First-principles data

Crystal, Space group, Functional, Heat of formation [eV/atom]
monoclinic NiPt₂Fe, No. 10, PET-OMat-S (machine-learned potential), -0.13